Simulation summary

A surface In atom (bonded to 6 O; 1.7 Å below the adsorbate-free surface's top heavy atom) beside reacted acetylacetone (enol) (split into C5H7O2 (on In) and H (on O)) on hydroxylated bixbyite In$_{2}$O$_{3}$(111) substrate with 3.4 × 10¹⁴ bridging OH groups/cm² (at a coverage of 0.56/nm²) was studied in r2SCAN on r2SCAN+rVV10 geometries (remark: other products may be lower), where its Bader atomic charge q(In) in the electronic ground state equals 1.94 e and its In Bader charge (core-hole state, incl. hole charge) equals 2.38 e.
the reaction TiCpCl3* → Ti(cyclo[CCHCHCHCH])Cl3* + H* on Al-terminated Al3Ti(110) precovered with 8.6 Cl per nm² (1.4 nm² cell) was studied in harmonic transition-state theory on optB88-vdW//rev-vdW-DF2 (remark: the same calculation in rev-vdW-DF2 missed its lab check on clean surfaces' barriers; the surface itself rearranges; the layer rearranges into a higher form than its reference, and a lower one may exist; may include a further rebuilding of the surface; the layer is metastable; may be too fast, as any rise to the separated fragments isn't counted), where its log10(s$_{r}$) at 300 °C, with s$_{r}$ the reactive sticking coefficient without blocking by the layer equals -16.7.
Within rev-vdW-DF2 with HSE06 band edges, a Ta substitutional ($\mathrm{Ta_{Ge}}$) in diamond-cubic Ge [Fd$\bar{3}$m] (Δμ$_{i}$ = 0 for all elements, relative to the elemental phases) (remark: an unsure finite-size correction; not checked against measurements) is found to have an equilibrium charge state for a mid-gap Fermi level of 0.00 e.
A surface Hf atom (bonded to 6 O, and to N of the adsorbate; 0.9 Å below the adsorbate-free surface's top heavy atom) beside the adsorbed product of the step SiH2(NEt2)2 → SiH2(NEt2)* + NEt2* on bare ($\bar{1}$11) surface of monoclinic HfO$_{2}$ (at a coverage of 0.76/nm²) was studied in PBEsol ΔSCF on r2SCAN+rVV10 geometries (remark: its lab check passed, but had no case like this; the product may have lower forms; less sure for a transition metal in a compound), where its Hf 4f7/2 relative binding energy (substrate line set to zero) equals 0.29 eV.
C on Pt's site in PtAl2 [Fm-3m] was studied in r²SCAN (remark: not checked against measurements; a lower pair with a displaced host atom isn't counted), where its ΔE$_{f}$ relative to the most stable C site (Pt-rich limit set by E$_{f}$ = 0 for a native defect) equals 0.07 eV.
A Mn interstitial defect ($\mathrm{Mn_{i}}$) in alpha-Al$_{2}$O$_{3}$ (charge state +3, 2 unpaired electrons, free-carrier scattering neglected, defect concentration 1 × 10²⁰ cm⁻³, directionally averaged) was studied in PBEsol (partly with r2SCAN force constants) + T-matrix and Boltzmann transport (remark: the same calculation in r2SCAN missed its lab check on dopants that give free carriers; the defect's scattering is probably a little low; leaves out scattering by the defect's spin or reorientation), where its suppression of the phonon thermal conductivity at 300 K equals 27 % and its 1/κ$_{defective}$ − 1/κ$_{pristine}$ at 300 K equals 10 m K/kW.
Within RPBE on rescaled r2SCAN geometries, a free-standing (0001) nanofilm (thickness 2.99 nm) of Ru [P6$_{3}$/mmc] (14 atomic planes, ordered array of 7.9 F adatoms per nm² on the upper surface) (remark: not checked against measurements) is found to have an E$_{ads}$ per F atom (vs. ½ F$_{2}$, negative = exothermic, ZPE excluded) of -2.69 eV.
An O atom (bonded to 2 In and 2 Zn; 3.92 Å from the defect) at an O vacancy (charge 0; the missing O was bonded to 5 Zn; nearest metals Zn at 1.7 Å, Zn at 1.8 Å, Zn at 2.0 Å, Zn at 2.1 Å and Zn at 2.5 Å) in amorphous In-Zn-O with In:Zn = 1:2 was studied in LAK on r2SCAN geometries (remark: such values missed their lab check; a learned potential made the glass; it may ionize in a larger cell; the sign means little, as η is near 1), where its oxygen-17 quadrupolar coupling C_Q equals -0.66 MHz.
An O atom (bonded to 2 In and 1 Ga; 2.63 Å from the defect) at an O vacancy holding two H (charge +2; as one H on metal and a hydroxyl; the missing O was bonded to 3 In; nearest metals In at 2.1 Å, In at 2.1 Å, In at 2.2 Å, In at 3.0 Å and In at 3.5 Å) in amorphous oxide with a metal composition of In:Ga:Zn = 4:1:1 was studied in HSE06 on r2SCAN geometries (remark: such values missed their lab check; a learned potential made the glass; the structure isn't a minimum in HSE06), where its oxygen-17 quadrupolar coupling C_Q equals 6.32 MHz.
A pair made of a missing O atom and a Ti-for-Hf substitution ($\mathrm{v_{O}}$–$\mathrm{Ti_{Hf}}$) in hafnon (HfSiO$_{4}$) (ground-state structure at each charge state q) was studied in DD-r2SCAN (remark: not checked against measurements), where its lowest eigenvalue of the elastic dipole tensor in charge state 0 (positive for lattice expansion) equals -18.7 eV, its intermediate eigenvalue of the elastic dipole tensor in charge state 0 (positive for lattice expansion) equals -14.0 eV and its highest principal component of the elastic dipole tensor, P$_{max}$ (charge state 0, positive for expansion of the host) equals -13.5 eV.
A W-for-Zr substitution ($\mathrm{W_{Zr}}$) in monoclinic ZrO$_{2}$ [P2$_{1}$/c] (charge +1, spin 1/2, about C1 symmetry, nucleus: Zr with 7 O at 2.04 to 2.27 Å, 3.33 Å from the atom with the most spin) was studied in HSE, where its site spin magnetisation (Voronoi-cell integration) equals 0.001 electrons, its s-orbital spin population in the atom's PAW sphere equals 0.001 electrons and its N$_{d}$↑ − N$_{d}$↓ in the atom's PAW sphere equals 0.001 electrons.
Within HISS, a pair made of a Sn-for-Si substitution and a S-for-O substitution ($\mathrm{Sn_{Si}}$–$\mathrm{S_{O}}$) in alpha-quartz SiO$_{2}$ (net magnetization 1 μB (q = +3), 0 μB (q = +2), metastable geometry for q = +3) (remark: it has rearranged away from the named sites; one charge is never the lowest (negative U); an unsure charge correction; this method missed its lab check) is found to have a transition level ε(+3/+2) measured from the VBM of 0.78 eV and a transition level ε(+3/+2) measured down from the CBM of 8.19 eV.
Within r2SCAN+rVV10 with HSE06 band edges, a vanadium-for-Sb substitution in stibnite (Sb$_{2}$S$_{3}$) (substitutional on Wyckoff letter c (multiplicity 4), sulfur coordination number 5, mean neighbour distance 2.70 Å) (remark: less sure for a partly filled d or f shell; this method missed its lab check) is found to have a transition level ε(−1/−3) measured from the VBM of 1.52 eV and a transition level ε(−1/−3) measured down from the CBM of 0.30 eV.
Within r2SCAN on r2SCAN+rVV10 geometries, a C atom (in CH3; bonded to 3 H, and to Si of the surface) of reacted CH2 (turned into CH3 (with H from the slab, on Si)) on H/Si(111) (1 ML, one H on each top Si) (at a coverage of 0.87/nm²) (remark: other products may be lower) is found to have a Bader atomic charge q(C) in the electronic ground state of -0.76 e, a C Bader charge (core-hole state, incl. hole charge) of -1.39 e and an increase in the adsorbate's Bader electron population with the core hole (an overestimate of the charge transfer) of 0.28.
Within HSE, a Ga-for-P substitution ($\mathrm{Ga_{P}}$) in cubic InP [F$\bar{4}$3m] (charge -1, spin 1/2, about C1 symmetry, nucleus: P with 4 In at 2.56 to 2.58 Å, 4.21 Å from the atom with the most spin) (remark: the isotropic part lacks core polarization) is found to have a smallest-magnitude principal value of the ³¹P hyperfine tensor of 58.4 MHz, a middle principal phosphorus-31 HFC value by magnitude of 60.5 MHz and a ³¹P principal hyperfine coupling constant (largest in magnitude) of 126 MHz.
CH$_{2}$CCHC(CH$_{2}$)O* dissociation to CH$_{2}$C(O)CHCCH* + H* on the RuAl(110) surface exposing both Al and Ru was studied in harmonic transition-state theory on rev-vdW-DF2 (remark: this method missed its lab check on barriers), where its log10(k$_{1}$/s⁻¹), forward step, T = 200 °C equals 12.3, its log10(k$_{1}$/s⁻¹), forward step, T = 300 °C equals 12.5, its log10(k$_{1}$/s⁻¹), forward step, T = 400 °C equals 12.6 and its lg(k$_{rev}$/s⁻¹) at 300 °C, site-normalised, unit coverages equals 7.9.